Simulation summary

Sc2V in P-6m2 was studied in DFT-PBEsol, where its heat of formation equals 0.26 eV per atom.
Within BLYP, NaAg3Sb4Se7S in R3m, #160 (remark: doubtful: it includes the strain energy of another functional's geometry) is found to have a heat of formation of -0.19 eV per atom.
D019 MoRh3 was studied in DFT-PBEsol (remark: doubtful: it includes the strain energy of another functional's geometry), where its heat of formation equals -0.26 eV per atom.
Within DFT-PBEsol, the Rb-Li-La compound RbLi4La in P6/mmm, #191 is found to have a heat of formation of 0.23 eV per atom.
Within MACE-MPA-0 (machine-learned potential), LaLuO3 in P3m1 is found to have a heat of formation of -3.62 eV per atom.
Within DFT (LDA), NbMoN2 (niobium molybdenum nitride) in P-6m2, #187 (remark: doubtful: it includes the strain energy of another functional's geometry) is found to have a heat of formation of -1.02 eV per atom.
Within SevenNet-l3i5 (machine-learned potential), Ge5SiAsP5 in Cm, #8 (remark: doubtful: it includes the strain energy of another functional's geometry) is found to have a heat of formation of -0.01 eV per atom.
A 2D sheet of Bi3SbTe3Se3 was studied in DFT (LDA), where its heat of formation equals -0.17 eV per atom.
YGa3Sc6N10 (yttrium gallium scandium nitride) in Pm, #6 was studied in DFT-PBEsol, where its heat of formation equals -1.41 eV per atom.
Within DFT (LDA), ordered AlAs0.75P0.25 in P-43m, #215 (remark: doubtful: it includes the strain energy of another functional's geometry) is found to have a heat of formation of -0.49 eV per atom.
AgO in I41/a was studied in DFT-PBE (remark: doubtful: it includes the strain energy of another functional's geometry), where its heat of formation equals -0.06 eV per atom. In experiments on AgO (P21/c), the formation enthalpy is -12.15 kJ/mol (298 K).
ordered Mg3Sb0.5As1.5 in Cm, #8 was studied in PET-MAD-S 1.6 (machine-learned potential), where its heat of formation equals -0.68 eV per atom.
Sn4Se7S in R3m was studied in DFT-PBE, where its heat of formation equals -0.34 eV per atom.
L12 TiZn3 in Pm-3m, #221 was studied in DFT-PBEsol, where its heat of formation equals -0.21 eV per atom.
SiGe2N4 in P21/m, #11 was studied in DFT-PBEsol, where its heat of formation equals -0.50 eV per atom.
Within PET-OMAD-S (machine-learned potential), SnSi2CGe2 in Imm2, #44 is found to have a heat of formation of 0.33 eV per atom.
Within DFT-PBE, TiMo3CN3 in P3m1, #156 is found to have a heat of formation of -0.57 eV per atom.
A 2D sheet of Ga3Te2Se in C2/m, #12 (1-layer slab) was studied in PBE+D3(BJ), where its heat of formation equals -0.31 eV per atom.
Within DFT-PBEsol, Cu2ZrWO6 (copper zirconium tungsten oxide) in R-3, #148 is found to have a heat of formation of -1.94 eV per atom.
CuSnO2 in P4mm was studied in SevenNet-l3i5 (machine-learned potential) (remark: doubtful: it includes the strain energy of another functional's geometry), where its heat of formation equals -0.85 eV per atom.
Within DFT-PBE, Zn2PI in P3m1 (remark: doubtful: it includes the strain energy of another functional's geometry) is found to have a heat of formation of -0.34 eV per atom.
delafossite PdCoO2 was studied in DFT-PBE (remark: doubtful: it includes the strain energy of another functional's geometry), where its heat of formation equals -0.83 eV per atom.
Within DFT-PBE, LaAlTa2O8 (lanthanum aluminum tantalum oxide) in Cm, #8 is found to have a heat of formation of -2.92 eV per atom.
SrYTiB2O7 in R3 was studied in DFT-PBEsol, where its heat of formation equals -2.85 eV per atom.